1. cubic TiRh3 (Pm-3m, cubic), rhodium-site zinc, 1/24 substitution: r2SCAN+SOC DOS near EF (about ±0.4 eV) 0.806 states/eV per atom
2. Pt6Cu5As (Immm), (001) surface, 11.8 Å film: DFT (PBEsol) surface formation energy 2.19 J m⁻²
3. tetragonal Ba3SrCa2 (P4/mmm, tetragonal): PET-OMat-S (machine-learned potential) heat of formation 0.02 eV atom⁻¹
4. Al2Ge2O7 (P21/c), (010) surface, 4.8 Å film: HSE06 hybrid DFT (remark: doubtful: it includes the strain energy of another functional's geometry) surface formation energy 0.63 J m⁻²
5. monoclinic MgSnSi2O6 (C2/c, monoclinic): HSE06 hybrid DFT computed smallest valence-to-conduction band gap at the same k-point 4.320 eV
6. triclinic Au2FeCoF12 (P-1, triclinic): r2SCAN+rVV10 (remark: doubtful) hole conductivity effective mass (directional harmonic mean) 3.559 m_e
7. (110)-oriented brannerite-type UTi2O6 surface, 3.4 Å thick film: HISS computed VBM–CBM gap 3.31 eV
8. (10-11)-oriented rhombohedral Ca4S3 surface (R-3m, rhombohedral), 6.8 Å thick film: PET-OMat-S (machine-learned potential) surface formation energy 0.80 J m⁻²
9. tetragonal SrRuFeGe2 (I-4m2, tetragonal), neutral vacancy on the iron sublattice, supercell size: 25 atoms: r2SCAN meta-GGA DOS near EF (about ±0.4 eV) 0.489 states/eV per atom, spin polarisation near the Fermi level -16.68 %, total magnetization of the cell 9.34 μB, maximum site-projected spin moment 2.710 μB
10. rhombohedral Ti2NbMo3N6 (R3, rhombohedral), nitrogen-site boron (site 1 of 2), 1/24 substitution: HSE06 hybrid DFT energy of substitution 1.95 eV
11. trigonal RuCoCu2Al6 (P3m1, trigonal), neutral interstitial hydrogen, 30-site supercell, all Δμ = 0 relative to the elemental phases: HSE06 hybrid DFT (remark: doubtful: it includes the strain energy of another functional's geometry) formation enthalpy -0.09 eV
12. rhombohedral Mg2PbMnO6 (R3, rhombohedral), magnesium-site lithium (site 1 of 2), 1/8 substitution: HSE06 hybrid DFT computed widest gap in the density of states around EF 2.179 eV, computed energy separation between the highest filled and lowest empty states 0.000 eV, total magnetization of the cell 11 μB, maximum site-projected spin moment 2.998 μB
13. orthorhombic Sc2IrPtIn4 (Amm2, orthorhombic), neutral vacancy on the indium sublattice (12-fold site), supercell size: 24 atoms: r2SCAN meta-GGA DOS near EF (about ±0.4 eV) 0.496 states/eV per atom
14. orthorhombic HfTaCr (Imma, orthorhombic): HSE06 hybrid DFT mean atomic volume 17.2 Å³/atom
15. Na3MoCl6 (P-31c): r2SCAN+rVV10 maximum site-projected spin moment 2.282 μB
16. fluorite-type PtAl2 (Fm-3m, cubic), aluminum-site lithium, 1/16 substitution: r2SCAN meta-GGA lattice parameter a 5.904 Å, ⟨d⟩ from the doped site to its 4 NNs 2.626 Å, relative variation of the volume per atom -0.022 %
17. ZnBi2F12, fluorine-site oxygen (site 2 of 6) in a sheet, doped with 8.33% oxygen: DFT (PBEsol) (remark: doubtful) IP 9.65 eV
18. cubic CuF3 (Im-3, cubic), neutral vacancy on the fluorine sublattice, 32-atom supercell, F-rich conditions: HSE06 hybrid DFT (remark: doubtful: it includes the strain energy of another functional's geometry) formation enthalpy -0.05 eV
19. (101)-oriented tetragonal ScTiP surface (P4/nmm, tetragonal), 13.1 Å thick film: HSE06 hybrid DFT electron work function 3.09 eV
20. monoclinic HfSTe (P21/m, monoclinic), nanosheet, layer count 1: r2SCAN+D3(BJ) mean nearest-neighbour (NN) spacing 2.645 Å, distance between the outermost atomic planes 3.637 Å, lattice parameter a 3.815 Å, lattice parameter b 6.551 Å
21. orthorhombic ordered ScMnSi0.5Ge0.5 (Pmn21, orthorhombic): HISS (remark: not the ground state) computed VBM–CBM gap 0.00 eV
22. β-B3Si, silicon-site rhodium (site 1 of 2), 1/8 substitution: r2SCAN meta-GGA total magnetization of the cell 1 μB, maximum site-projected spin moment 0.390 μB
23. Sn2BiSbTe5 (Cm), (010) surface, 12.4 Å film: r2SCAN meta-GGA electron affinity 3.92 eV
24. cubic YScAgZn (F-43m, cubic), zinc-site magnesium, 1/8 substitution: DFT (PBEsol) DOS near EF (about ±0.4 eV) 0.984 states/eV per atom
25. GdNbO4 (I41/a), (101) surface, 14.2 Å film: DFT (PBEsol) IP 5.41 eV
26. rhombohedral KBa2O6I (R-3, rhombohedral), neutral potassium antisite on the barium site, supercell size: 30 atoms: HSE06 hybrid DFT computed widest gap in the density of states around EF 4.384 eV, computed energy separation between the highest filled and lowest empty states 0.093 eV, total magnetization of the cell 1 μB, maximum site-projected spin moment 0.195 μB
27. orthorhombic MgCdZnSe3 (Imm2, orthorhombic), zinc-site aluminum, 1/5 substitution: r2SCAN meta-GGA lattice parameter a 4.193 Å, lattice parameter b 4.185 Å, unit-cell parameter c 17.95 Å, ⟨d⟩ from the doped site to its 4 NNs 2.439 Å, relative variation of the volume per atom 1.474 %
28. GaAl3N2P2 (P3m1): r2SCAN meta-GGA heat of formation -0.63 eV atom⁻¹
29. β-CuCNS (P63mc, hexagonal), sulfur-site iodine, 1/8 substitution: DFT-LDA (remark: doubtful: it includes the strain energy of another functional's geometry) energy of substitution 2.45 eV
30. PtNi2 (C2/m), (100) surface, 15.4 Å film: r2SCAN meta-GGA total magnetic moment per atom 0.73 μ_B/atom
31. GeSi13 (C2), neutral Ge-on-Si antisite (site 2 of 7), 56-atom cell, Ge-rich: HSE06 hybrid DFT (remark: doubtful: it includes the strain energy of another functional's geometry) formation enthalpy 0.05 eV
32. tetragonal ScNbGe (I4/mmm, tetragonal): PET-MAD-S 1.6 (machine-learned potential) mean atomic volume 19.1 Å³/atom